{"formula": "CdNbCu₄", "sg": "F4̄3m", "xc": "WC", "calculated band gap [eV]": 0.00}
{"formula": "Ga₄AlAs₂Bi₃", "sg": "Imm2", "xc": "PET-OMat-S (machine-learned potential)", "formation energy [eV/atom]": -0.08}
{"formula": "B4PAsSb2", "sg": "I-42m", "case": "+3% biaxial strain in the (001) plane, other dimensions held", "xc": "HSE06", "calculated band gap [eV]": 1.24}
{"formula": "Cu2In2Sn", "sg": "P-3m1", "case": "on the lattice of Rh2In2Sn", "xc": "GAM", "calculated band gap [eV]": 0.00}
{"formula": "Zr₈AgAuGa₂", "sg": "P422", "xc": "r²SCAN", "formation energy [eV/atom]": -0.35}
{"formula": "BrCl", "sg": "Cmcm", "case": "-0.5% biaxial strain in the (100) plane", "xc": "HSE06+D3", "calculated band gap [eV]": 3.22}
{"formula": "Mg₂PbSe₃", "sg": "C2/m", "xc": "HSE06", "volume [Å³/atom]": 23.3}
{"formula": "Fr₂AsOCl₄F", "sg": "I4mm", "case": "uniaxially strained by -1.6% along [001]", "xc": "HSE06", "calculated smallest direct gap [eV]": 3.569}
{"formula": "ordered Sc₀.₅In₀.₅N", "sg": "P2/m", "xc": "r²SCAN", "remark": "without LO-TO splitting", "highest zone-center phonon [cm-1]": 614}
{"formula": "Ca₃AlGa₂Si₂TaO₁₄", "sg": "C2", "xc": "PBE0", "bulk modulus [GPa]": 109}
{"formula": "Nb₂RuN", "sg": "P6̄m2", "xc": "MS-PBEl", "density of states within about 0.2 eV of the Fermi level [states/eV per atom]": 0.944, "mean Fermi velocity [10⁵ m/s]": 2.824}
{"formula": "SrPdP", "sg": "I4₁md", "case": "uniaxially strained by -1.5% along [100]", "xc": "r²SCAN", "remark": "without LO-TO splitting", "highest zone-center phonon [cm-1]": 306}
{"formula": "ordered SnS₀.₅SeTe₀.₅", "sg": "P3m1", "xc": "rev-vdW-DF2", "bulk modulus [GPa]": 35}
{"formula": "AgSeF₆", "sg": "Fm3̄m", "xc": "HSE06", "remark": "without LO-TO splitting", "highest zone-center phonon [cm-1]": 500}
{"formula": "Na₄GaCl₅", "sg": "C2/m", "xc": "r²SCAN", "mean electronic relative permittivity": 2.878, "long-wavelength refractive index (mean over directions)": 1.696}
{"formula": "BaSi2", "sg": "I41/amd", "xc": "HSE06", "calculated band gap [eV]": 0.00, "experiment": "BaSi2 (Pnma): band gap = 1.3 eV"}
{"formula": "FrCs₂I₃Br₆", "sg": "C2/m", "xc": "r²SCAN", "electron effective mass [m_e]": 0.83}
{"formula": "YNbS₄", "sg": "I4₁/a", "xc": "HSE06", "calculated band gap [eV]": 1.71}
{"formula": "LuInS₂", "sg": "R3m", "case": "at the lattice parameters of LuInSe₂", "xc": "r2SCAN0", "calculated smallest direct gap [eV]": 3.670}
{"formula": "CrAu₃", "sg": "Pm3̄m", "xc": "rVV10", "formation energy [eV/atom]": 0.11}
{"formula": "RbLi₂F₃", "sg": "Immm", "xc": "SevenNet-l3i5 (machine-learned potential)", "bulk modulus [GPa]": 42}
{"formula": "SrAu5Zn", "sg": "I-4m2", "xc": "HSE06", "formation energy [eV/atom]": -0.41}
{"formula": "YAl", "sg": "Cmcm", "xc": "HSE06", "remark": "doubtful: it relaxed to a cell whose proportions differ from the given one's by over 8%; without LO-TO splitting", "highest zone-center phonon [cm-1]": 323}
{"formula": "ordered AlGaTe₀.₅S₀.₅Se₂", "sg": "Pm", "xc": "HSE06+D3(BJ)", "volume [Å³/atom]": 22.3}
{"formula": "HfTiSe2Te2", "sg": "P-3m1", "case": "+1% uniaxial strain along [11-20]", "xc": "r2SCAN+D3(BJ)", "lowest optical phonon at the zone centre (negative if imaginary) [cm⁻¹]": 26.09}
{"formula": "KTe (dipotassium ditelluride)", "sg": "P6₃/mmc", "xc": "optPBE-vdW", "lowest optical phonon at the zone centre (negative if imaginary) [cm⁻¹]": 33.13}
{"formula": "ordered Mg₀.₂₅Hg₀.₇₅Te", "sg": "I4̄2m", "xc": "HSE12", "calculated band gap [eV]": 0.97}
{"formula": "Ru₂Ni", "sg": "I4/mmm", "case": "at the lattice parameters of Ru₂Pt", "xc": "HSE06", "calculated band gap [eV]": 0.00}
{"formula": "Co₂AgAl", "sg": "Fmmm", "xc": "EAM (force field)", "highest zone-centre vibration of the computed cell [cm⁻¹]": 315.3}
{"formula": "OsTeSe", "sg": "Pmn21", "case": "on the lattice of FeTeSe", "xc": "evGW@r2SCAN", "calculated band gap [eV]": 0.90}
{"formula": "Zr₂Cd", "sg": "P6₃/mmc", "xc": "vdW-DF-cx", "formation energy [eV/atom]": -0.03}
{"formula": "Sc₂PtAg", "sg": "P4/mmm", "xc": "OFR2", "remark": "doubtful", "density of states within about 0.2 eV of the Fermi level [states/eV per atom]": 0.646}